{"formula": "O-substituted InAs (F-43m, 1.56% O occupancy on the As site, 2.8×10²⁰ cm⁻³)", "case": "ordered array of neutral impurities with -43m local symmetry, at the pure host's r2SCAN+rVV10 lattice parameters", "xc": "DFT-r2SCAN", "remark": "not checked against measurements", "average O nearest-neighbor distance [Å]": 2.320, "displacement Δr of O relative to the host lattice site [Å]": 0.00, "mean nearest-neighbour distance at the substitution site in the pristine host [Å]": 2.634}